Simulation summary

Calculations on MgRh<sub>2</sub>P<sub>2</sub> [P3<sub>2</sub>21, #154] with DFT (r2SCAN) yield an energy of formation of -0.7 eV per atom. With DFT-PBE, we obtain for Pd<sub>2</sub>Al [Pnma, #62] an energy of formation of -0.8 eV per atom. Calculations on K<sub>5</sub>Mo<sub>3</sub>Re<sub>8</sub>O<sub>31</sub> [Amm2, #38] with DFT (r2SCAN) yield an energy of formation of -1.9 eV per atom. Calculations on PdBe<sub>2</sub> [Pnma, #62] with DFT (r2SCAN) yield an energy of formation of -0.3 eV per atom. With r²SCAN+rVV10, we obtain for Rb2UBr6 [C2/m] an energy of formation of -1.8 eV per atom. Calculations on LuMnCo [Imma, #74] with DFT (r2SCAN) yield an energy of formation of -0.2 eV per atom. Calculations on Ti<sub>2</sub>TlCBi<sub>2</sub> [P6<sub>3</sub>/mmc, #194] with DFT (r2SCAN) yield an energy of formation of -0.4 eV per atom. With r²SCAN+rVV10, we obtain for KVSe<sub>2</sub> [Immm, #71] an energy of formation of -1.1 eV per atom. With DFT (r2SCAN), we obtain for FeRuIrGa [F-43m] an energy of formation of -0.3 eV per atom. With r²SCAN+U, we obtain for ordered K<sub>0.25</sub>Na<sub>0.75</sub>UO<sub>3</sub> [Im-3, #204] an energy of formation of -3.1 eV per atom. With r²SCAN+rVV10, we obtain for RbScO<sub>2</sub> [P6<sub>3</sub>/mmc, #194] an energy of formation of -3.0 eV per atom. Calculations on LiAlTe<sub>2</sub> [P2<sub>1</sub>/c, #14] with r²SCAN+rVV10 yield an energy of formation of -0.8 eV per atom. With DFT (r2SCAN), we obtain for Tl<sub>3</sub>AgO<sub>2</sub>F<sub>4</sub> [Pmc2<sub>1</sub>, #26] an energy of formation of -1.4 eV per atom. With DFT (r2SCAN), we obtain for Na<sub>4</sub>CuO<sub>4</sub> [C2/m, #12] an energy of formation of -1.2 eV per atom. With r²SCAN+rVV10, we obtain for AgAuBr3Cl [Cc] an energy of formation of -0.4 eV per atom. Calculations on Rb2CuCl4 [Cmce] with DFT (r2SCAN) yield an energy of formation of -1.6 eV per atom. Calculations on (PCl<sub>3</sub>)(P<sub>4</sub>O<sub>9</sub>) [Cm, #8] with r²SCAN+D4 yield an energy of formation of -1.7 eV per atom. Calculations on BeAlBS<sub>4</sub> [Pnma, #62] with r²SCANh yield an energy of formation of -0.9 eV per atom. With DFT (r2SCAN), we obtain for CsTi<sub>2</sub>AsTe<sub>2</sub> [P4/mmm, #123] an energy of formation of -0.9 eV per atom. With r²SCAN+rVV10, we obtain for CaAlC<sub>3</sub> [P6/mmm, #191] an energy of formation of -0.2 eV per atom. With DFT-PBE, we obtain for Rb<sub>3</sub>VO<sub>4</sub> [Cmc2<sub>1</sub>, #36] (spin-restricted) an energy of formation of -2.1 eV per atom. Calculations on La<sub>2</sub>SnSe<sub>4</sub> [I-42d, #122] with r²SCAN+rVV10 yield an energy of formation of -1.8 eV per atom. Calculations on LiBC<sub>2</sub>O<sub>6</sub> [C2, #5] with hybrid DFT (HSE06) yield an energy of formation of -1.8 eV per atom. With DFT-PBE, we obtain for NaLiGeO<sub>3</sub> [C2, #5] an energy of formation of -1.8 eV per atom.